yttrium niobium oxide (YNbO$_4$) (P2$_1$/c, #14) | PBE (remark: doubtful: it includes the strain energy of another functional's geometry) | E$_f$: -3.1 eV per atom